Computed values

PET-OMAD-S (machine-learned potential) gives NaLi2V3O6 in Cm, no. 8 (remark: without LO-TO splitting) a top zone-centre optical mode of 718 1/cm. DFT (PBEsol) predicts that NbIr2 in I4/mmm, no. 139 (remark: without LO-TO splitting) has a top zone-centre optical mode of 187 1/cm.